monoclinic HfO2 in P21/c, Nb–Ca complex (Nb(Hf)–Ca(Hf)), charge 0, spin 1/2, about C1 symmetry, nucleus: O with 2 Hf at 2.09 to 2.21 Å and 1 Ca at 2.27 Å, with the most spin by r2SCAN on HSE06 geometries (remark: this charge is never the stable one) => ¹⁷O nuclear quadrupole coupling e²Qq/h -13.2 MHz, net spin within the atom's Voronoi cell 0.740 electrons